Computed values

Q: What does r2SCAN give for hexagonal BaAu2 in P6/mmm, #191?
A: The phonon cutoff energy is 15 meV.

Q: What does r2SCAN give for tetragonal Y2Ti2O5Se2 in I4/mmm, #139 (at T = 600 K)?
A: The κL along a in a single 100 nm grain is 3.4 W m⁻¹ K⁻¹, the phonon thermal conductivity in the b direction inside one 100 nm grain is 3.4 W m⁻¹ K⁻¹ and the c-axis lattice thermal conductivity of a single 100 nm grain is 1.2 W m⁻¹ K⁻¹.

Task: estimate the r²SCAN+U+rVV10 result for FeSb(PO4)2 in P21/m (remark: has imaginary modes).
Answer: frequency of the most unstable phonon mode -25 cm^-1, highest lattice vibrational frequency 1205 cm^-1 and highest zone-centre LO frequency 1204 cm^-1

Task: estimate the r2SCAN result for trigonal MgSiTeO6 in P-31c, #163 (at T = 300 K).
Answer: κL along a in a single 100 nm grain 12 W m⁻¹ K⁻¹, phonon thermal conductivity in the b direction inside one 100 nm grain 12 W m⁻¹ K⁻¹ and c-axis lattice thermal conductivity of a single 100 nm grain 4.6 W m⁻¹ K⁻¹

Task: estimate the r2SCAN result for Tl3ThF7 in Cmcm.
Answer: one-dimensional r.m.s. amplitude of vibration of thallium atoms at 298 K 0.161 Å, one-dimensional r.m.s. amplitude of vibration of thorium atoms at 298 K 0.090 Å and one-dimensional r.m.s. amplitude of vibration of fluorine atoms at 298 K 0.150 Å

Task: estimate the r2SCAN result for cubic magnesium nitrate (Mg(NO3)2) in Pa-3, #205.
Answer: mean on-site force constant Φii of Mg 144 N/m, mean on-site force constant Φii of N 989 N/m and mean on-site force constant Φii of O 411 N/m

Q: What does r2SCAN give for triclinic Sr3Si2B6O16 in P-1, #2 (at T = 600 K)?
A: The median phonon group velocity (heat-carrying modes, κ_max direction) is 2.4 km/s and the median relaxation time of heat-carrying phonons along the highest-κ direction is 3.6 ps.

Q: What does r2SCAN give for monoclinic Y2ZnRhO6 in P21/c, #14?
A: The vibrational Helmholtz energy A_vib at 50 K is 60 meV atom⁻¹, the vibrational Helmholtz energy A_vib at 100 K is 59 meV atom⁻¹, the vibrational Helmholtz energy A_vib at 200 K is 50 meV atom⁻¹, the vibrational Helmholtz energy A_vib at 298 K is 33 meV atom⁻¹, the vibrational Helmholtz energy A_vib at 600 K is -57 meV atom⁻¹ and the vibrational Helmholtz energy A_vib at 1000 K is -233 meV atom⁻¹.

Q: What does r2SCAN give for Li3TaO4 in Pmn21?
A: The elastic constant C11 is 123 GPa, the elastic constant C12 is 49.8 GPa, the elastic constant C13 is 51.8 GPa, the elastic constant C22 is 116 GPa, the elastic constant C23 is 50.2 GPa and the elastic constant C33 is 63.7 GPa.

Q: What does r2SCAN give for cubic CuSc5S8 in F-43m, #216?
A: The powder SHG coefficient is 36.3 pm/V, the d_max for E(2ω) ∥ E(ω) is 49.6 pm/V, the optical refractive index is 2.704 and the Miller's delta is 0.144 pm/V.

Q: What does r2SCAN give for orthorhombic calcium thiosilicate (Ca2SiS4) in Pnma, #62 (at T = 300 K)?
A: The median mean free path of heat-carrying phonons is 40 nm, the median speed of heat-carrying phonons is 2.6 km/s and the τ_median of heat-conducting phonons is 13 ps.

Q: What does r2SCAN give for orthorhombic Sr2NbN3 in Cmc21, #36?
A: The maximum longitudinal piezoelectric stress coefficient is 1.09 C m⁻², the largest longitudinal piezoelectric modulus d is 22.9 pC/N, the largest shear piezoelectric modulus d is 26.3 pC/N, the magnitude of the piezoelectric charge constant under hydrostatic pressure is 5.2 pC/N, the piezoelectric voltage constant g33 maximized over crystal orientation is 148 mV m/N and the highest thickness coupling coefficient k_t² is 8.7 %.